DFT-PBEsol predicts that CoPt2MnB2 [Cm, #8] (remark: doubtful) has a largest local magnetic moment (spin contribution) of 2.844 Bohr magnetons.